crystal & space group & system & method & remark & result \\
\hline
SrIn intermetallic & Cmcm & - & HSE12s & - & bulk modulus 27 GPa \\
scandium tin nitride Sc$_2$SnN & P6$_3$/mmc & - & HSE06 hybrid DFT & - & density of states within about 0.2 eV of the Fermi level 0.269 states/eV per atom \\
Ta7Ni & I4/mmm & - & PET-OMat-S (machine-learned potential) & - & volume 17.4 Å³/atom \\
Ta$_2$W$_5$ intermetallic & R$\bar{3}$m & - & r²SCAN+D3(BJ)-ATM+SOC & - & volume 16.3 Å³/atom \\
Mn$_2$PtPd intermetallic & Pmmm & - & PET-OMat-S (machine-learned potential) & not the ground state & shear modulus (Hill average) 50.28 GPa; Young's modulus (Hill average) 132.5 GPa; Poisson's ratio (Hill average) 0.318; longitudinal speed of sound in a polycrystal 4.080 km/s; transverse speed of sound in a polycrystal 2.109 km/s; elastic Debye temperature 284.4 K \\
Ca3MgZn2N2Bi2 & Pm & - & PET-OMat-S (machine-learned potential) & doubtful: it relaxed to a cell whose proportions differ from the given one's by over 8% & lowest optical phonon at the zone centre (negative if imaginary) 33.97 cm⁻¹ \\
W$_2$VSe$_4$Te$_2$ & P3m1 & - & DFT (PBEsol) & doubtful: it includes the strain energy of another functional's geometry & formation energy -0.44 eV/atom \\
Ga2InPAs2 & P3m1 & +3% biaxial strain in the (0001) plane & HSE06 hybrid DFT & - & calculated smallest direct gap 0.784 eV; energy relative to the unstrained cell 20.40 meV/atom; mean in-plane stress, positive in tension 4.028 GPa \\
Cs$_4$Au$_2$PBi & Amm2 & - & r²SCAN+rVV10 & - & volume 38.5 Å³/atom \\
tantalum niobium vanadium oxide TaNbVO$_6$ & Cm & spins 120° spiral & DFT (PBEsol) & - & net magnetic moment 0.00 μB/atom \\
rubidium copper silver selenide RbCuAg$_2$Se$_2$ & C2/m & - & HSE06 hybrid DFT & - & formation energy -0.56 eV/atom \\
Ti$_3$STe$_5$ & P3m1 & - & r²SCAN+D3(BJ) & - & density of states within about 0.2 eV of the Fermi level 0.405 states/eV per atom \\
Zn$_2$B$_2$SiO$_7$ & P$\bar{4}$2$_1$m & - & DFT (PBEsol) & doubtful & hole mass (harmonic mean over directions) 8.045 m_e \\
Sn2N2Se & P63/mmc & - & BEEF-vdW & without LO-TO splitting & highest zone-center phonon frequency 516 cm-1 \\
germanium tetrafluoride & C2/c & +3% biaxial strain in the (010) plane, other dimensions held & HSE06+D3 & - & mean distance to the nearest neighbour 1.691 Å; shortest distance from F to its first shell of neighbours 1.690 Å; longest distance from F to its first shell of neighbours 1.691 Å \\
C$_4$H$_9$NO$_2$Se & P$\bar{1}$ & +0.5% uniaxial strain along [010] & HSE06+D3(BJ) & - & calculated smallest direct gap 5.217 eV \\
C$_2$H$_6$Hg & P2$_1$/c & - & DFT-LDA & - & calculated smallest direct gap 3.961 eV \\
C$_2$H$_6$Cl$_5$SeTa & Cmc2$_1$ & +2.25% shear strain between [001] and [100] & r²SCAN+D3(BJ) & - & mean distance to the nearest neighbour 1.636 Å; shortest distance from H to its first shell of neighbours 1.085 Å; longest distance from H to its first shell of neighbours 1.087 Å \\
C6H2B2Cl2O4 & P-1 & at 2 GPa & r²SCAN+D3(BJ) & - & mean electron effective mass 1.55 m_e \\
BaCa$_2$Pb intermetallic & Cmcm & - & AM05 & - & bulk modulus 23 GPa \\
Tl2PbBr4 & C2/m & - & rev-vdW-DF2 & - & calculated band gap 2.17 eV \\
calcium zinc oxide CaZn$_7$O$_{12}$ & Im$\bar{3}$ & - & DFT (PBEsol) & - & volume 10.2 Å³/atom \\
Sr4AuZn3 & Pmm2 & -2% biaxial strain in the (001) plane & HSE06 hybrid DFT & doubtful & energy relative to the unstrained cell 3.134 meV/atom \\
gadolinium vanadate & I4$_1$/amd & +0.5% uniaxial strain along [110] & r2SCAN meta-GGA & - & largest spin moment on one atom 6.750 μB \\